{"compound": "O at the [1-10]-tilt Σ3 (112) coherent twin boundary in body-centered cubic Mo", "system": "interstitial, 2.74 solute atoms per nm²", "method": "LAK + Landauer transport", "remark": "the same calculation in r2SCAN missed its lab check on pure metals' clean boundaries; may not be converged", "increase in resistance-area product over the clean boundary [fΩ m²]": 0.214, "areal resistance [fΩ m²]": 0.890, "1 − T̄ (T̄ = mean electron transmission probability) [%]": 50.7, "ballistic Landauer conductance per unit area [×10¹⁵ S/m²]": 0.5690}
{"compound": "asymmetric coincidence boundary in fcc Cu (Σ27, 35.4°, (1 -4 1)∥(-11 -4 5)) with an O interstitial", "system": "site ranked 1 of 91 from the most stable by a learned potential, 1.23 solute atoms per nm²", "method": "LAK + Landauer transport", "remark": "the same calculation in r2SCAN missed its lab check on pure metals' clean boundaries", "increase in resistance-area product over the clean boundary [fΩ m²]": 0.147, "areal resistance [fΩ m²]": 0.318, "1 − T̄ (T̄ = mean electron transmission probability) [%]": 26.4, "ballistic Landauer conductance per unit area [×10¹⁵ S/m²]": 0.8302}